When TiMoN2 [P-3m1] is calculated with r²SCAN (remark: doubtful: it includes the strain energy of another functional's geometry), the energy of formation is -1.1 eV/atom. We ran HSE06@PBE on ordered In0.5Ga0.5AlO3 [Cm, No. 8] (+1% strain applied along the [001] axis) and found that its calculated smallest direct gap is 4.514 eV. We ran HSE03 on a 2D slab of CdPbO2 (remark: doubtful) and found that its ionization energy is 4.5 eV. We ran r²SCAN on Fe4RhCo3 [P4/mmm, No. 123] ((001) biaxial strain, ε = -3.6%) and found that its density of states within about 0.2 eV of the Fermi level is 0.500 states/eV per atom, its spin polarisation near the Fermi level is -51.37 % and its largest spin moment on one atom is 3.039 μB. When Mn2ZnAl [P4/mmm, No. 123] (under +2.25% shear between [110] and [001]) is calculated with PBE, the density of states within about 0.2 eV of the Fermi level is 0.691 states/eV per atom, the mean Fermi velocity is 3.737 10⁵ m/s, the spin polarisation near the Fermi level is -47.71 % and the largest spin moment on one atom is 2.535 μB. We ran r²SCAN on PdNiGeSi [Pm, No. 6] and found that its density of states within about 0.2 eV of the Fermi level is 0.241 states/eV per atom. When TaSiAs [P4/nmm, No. 129] is calculated with PBE, the density of states within about 0.2 eV of the Fermi level is 0.262 states/eV per atom. We ran TPSS on Ba2TiSnO6 [Fm-3m] (remark: doubtful: it includes the strain energy of another functional's geometry) and found that its energy of formation is -2.8 eV/atom.